First-principles data

chromium aluminium carbide MAX phase / DFT (r2SCAN) / C spin magnetic moment ms: 0.10 μ_B